Simulation summary

Calculations on the second activated complex formed as H3PO4 splits the cadmium–tellurium bond of Cd(OH)(H2O)2-TeH (a cluster mimicking CdTe) in aqueous solution (3 further explicit waters, etchant at 1 mol/L, a path on which the metal first binds the new group; at this point: Cd-O forms and Cd-Te breaks) with B3LYP-D4/C-PCM yield a Cd-Te distance (bond to the leaving group) of 3.530 Å, a magnitude of the imaginary frequency of 60 cm-1, a Cd-O distance (forming bond) of 2.373 Å and an angle between the forming bond and the bond to the leaving group of 69 degrees.